{"formula": "Sc5IrZn4", "sg": "P4/mmm", "case": "(110) surface, 9.3 Å film", "xc": "BLYP", "remark": "doubtful: it includes the strain energy of another functional's geometry", "surface energy [J/m^2]": 1.2}
{"formula": "La2O6VZn", "sg": "R-3, No. 148", "case": "(11-20) facet, thickness t = 8.4 Å", "xc": "r2SCAN+D3(BJ)", "remark": "doubtful: it includes the strain energy of another functional's geometry", "surface energy [J/m^2]": 1.3}